a-InGaZnO (In:Ga:Zn = 3:1:1), O atom (of a hydroxyl; neighbours Zn at 1.94 Å (which has 4 O), In at 2.29 Å (5 O), In at 2.33 Å (6 O); H at 0.969 Å; 0.97 Å from the defect) at interstitial H (charge +1; as a hydroxyl; nearest metals Zn at 2.3 Å, Zn at 2.5 Å, In at 2.6 Å, In at 2.8 Å and In at 2.8 Å), broadening = 1 eV, energy calibrated to expt. ZnO peak
functional: r2SCAN with a full core hole
remark: not checked against measurements; a learned potential made the glass; includes a lasting rearrangement of the glass
X-ray absorption cross-section σ at O K-edge peak 1 of 3: 1.39 Mb
oxygen K-edge photoabsorption cross section at peak 2 of 3: 0.81 Mb
O K-edge XANES peak cross-section (peak 3 of 3): 0.59 Mb

Al3Ni2 in P-3m1, no. 164, Ta diffusion by exchange with a vacancy, Ni sublattice, paired with V_Ni, rich limits at the elemental references or the onset of spontaneous vacancy formation, other compounds not considered
functional: PBEsol on r2SCAN geometries
remark: the same calculation in r2SCAN missed its lab check; may not be converged with the cell's size; an upper bound; diffusion in real samples may be far faster
activation energy for diffusion including vacancy formation in the nickel-rich limit: 2.89 eV
activation energy for diffusion including vacancy formation in the aluminum-rich limit: 1.34 eV